Calculated properties

* α-Al2O3 (space group R-3c), vacancy of Al, charge 0, spin 3/2, about C3 symmetry, nucleus: Al with 6 O at 1.84 to 1.99 Å, 1.87 Å from the atom with the most spin, mean of 3 alike: PBEsol on HSE06 geometries (remark: the ground state is unsure) quadrupole coupling constant C_Q(²⁷Al) -1.94 MHz, spin density integrated over the atom's Voronoi cell -0.003 electrons